Simulation summary

According to transition-state theory on r2SCAN+rVV10, the reaction Si-O + H2 → Si-H + H-O of one molecule with one Si-O bond in B- and P-doped silica glass with B:P:Si = 3:2:14 (simulated as Si₂₈B₆P₄O₇₅) (breaking one 1.62 Å bond picked to give a low-energy product, where the target Si has 4 bonds to O and the outgoing O has 1 to B and 1 to Si, meeting at 121°) (remark: not checked against measurements; the glass is a bond-switching model; other bonds change too; may be several orders of magnitude too high; no tunnelling or back reaction) has a log10(k/s⁻¹) at 25 °C, with the molecule already next to the bond of -27.7.
At the DD-PBE0 level, O interstitial in 5:1:6 (In:Ga:Zn) amorphous In-Ga-Zn oxide (at a site where it rests at charge 0 as a peroxide ion, with O bonded to In at 2.24 Å, In at 2.31 Å, Zn at 2.42 Å, and O bonded to In at 2.20 Å, In at 2.31 Å, In at 2.35 Å, Fermi level at the conduction band minimum, against ½O2) (remark: a learned potential made the glass; not checked against measurements, and a related check on crystals missed; one site in one model) shows a formation energy in charge state 0 of 0.21 eV and a formation energy in charge state -2 of -1.64 eV.
At the rev-vdW-DF2//r2SCAN+rVV10 level, the reaction Zn* + In(CH3)3(g) → [1 In in Zn's place, with 1 CH3 adsorbed]* + Zn(CH3)2(g) at a top Zn atom (originally bonded to 3 O) on bare (10-10) face of hexagonal wurtzite ZnO (1.34 nm² surface cell) (remark: not checked against measurements) shows a ΔE of the conversion reaction of -0.99 eV.
At the DFT-r2SCAN level, Ni segregant at the Ti-terminated Mo(110)/TiN(111) coincidence interface (A = 0.98 nm² per solute, coincidence lattice of 14:13 surface meshes, azimuthal rotation 0.8°, TiN strained by 0.2% and -2.7%) (remark: not checked against measurements; an idealized interface, with no sites tried inside the TiN) shows a free-surface segregation energy of a solute from a substitutional site in bulk Mo to the TiN fracture surface (negative if bound) of -0.65 eV.
According to LAK on r2SCAN geometries, a Ga atom (bonded to 4 O and 1 H; to 5 O without the defect; 2.08 Å from the defect) at an O vacancy holding one H (charge +1; as H on metal; the missing O was bonded to 2 In and 2 Ga; nearest metals In at 2.2 Å, Ga at 2.4 Å, Ga at 2.4 Å, In at 2.8 Å and Ga at 3.4 Å) in a-In-Ga-O (cation ratio In:Ga = 1:1) (remark: such values missed their lab check; a learned potential made the glass) has a quadrupole interaction constant C_Q of the ⁷¹Ga nucleus of 22.0 MHz.
At the DFT-r2SCAN level, Al on the Si site at the coincidence interface between tetragonal WSi₂(110) and Ti-terminated TiN(111) (A = 0.71 nm² per solute, coincidence lattice of 4:9 surface meshes, azimuthal rotation 0.2°, TiN strained by 1.2% and 0.4%) (remark: not checked against measurements; an idealized interface, with no sites tried inside the TiN) shows a min E_seg vs. substitutional solute in bulk WSi₂ (E_seg < 0: segregation favored) of 0.05 eV.
At the ωB97M-V//ωB97X-D3(BJ) level, dissociative electron ionisation of an isolated TaF₃(OH) molecule into TaF₂(OH)⁺, atomic fluorine and 2 outgoing electrons (remark: not checked against measurements) shows a thermodynamic threshold energy at 0 K of 13.24 eV.
According to rev-vdW-DF2, a single aluminum atom substituted into the ruthenium lattice 2.1 Å beneath the (0001) face (remark: this method missed its lab check on pure metals) has an Al_Ru defect formation energy with chemical potentials from solid Al and solid Ru of -0.79 eV and a segregation energy E_seg with respect to the same type of site at a depth of 4.2 Å (negative if this site is favoured) of -0.22 eV.
According to HISS, Hᵢ-Oᵢ in InGaZnO₄ (space group P2/m) (ordered cations, spin moment of 0 μB in the +1 charge state and 1 μB in the 0 charge state, with the +1 state in a metastable geometry) (remark: a lower electronic state was found; one charge is never the lowest (negative U); one vibration describes it poorly; from an extrapolated curve; such values missed their lab check) has a Huang–Rhys factor in charge state 0, starting from the geometry of charge state +1 of 160.
At the r2SCAN+rVV10 level, the reaction HF(g) → HF(surface, split or whole) on previously adsorbate-free (110) face of rutile-structure TiO₂ loaded with 2.6 HF per square nanometer (1.15 nm² surface cell) (remark: not checked against measurements; a rebuilt layer, which a real surface needn't reach; sensitive to the slab's thickness) shows an avg. reaction energy, zero to current coverage of -1.65 eV and an average reaction energy from 1.7 per nm² to this coverage of -1.56 eV.
At the r2SCAN+rVV10 level, SiH2(NHtBu)2 adsorbed on TiN(111), with a full layer of O in the places of the next N, and H on one O in three (not dissociated, surface concentration 0.62E14 cm-2) (remark: an idealized termination) shows an O-H(surf)···N hydrogen bond length (shortest, H···N) of 1.66 angstrom, a largest change in Si–N bond distance upon adsorption of 0.055 angstrom, a largest change in C–N bond distance upon adsorption of 0.033 angstrom and a largest change in C-C bond length on adsorption of 0.010 angstrom.
At the PBEsol on HSE06 geometries level, interstitial H (charge +1; 1.0 Å into the Si from the interface; nearest its centre are H at 0.0 Å, Si at 1.6 Å and Si at 1.7 Å) in a stack of Si₄O₅N₂-on-silicon system with (001) substrate orientation (remark: atoms' shifts narrowly missed their lab check; one small model of the interface) shows a defect-induced initial-state O 1s core-level shift for one atom 3.9 Å from the defect center of 0.38 eV, an initial-state Si 2p core-electron binding energy shift (ΔCEBE) induced by the defect on one atom lying 4.2 Å from its centre, the lower in value of 2 classes at that radius of 0.31 eV and a defect-induced ΔE_B(Si 2p) (initial state, one atom 4.2 Å from the defect center, higher of 2 distinct values there) of 0.40 eV.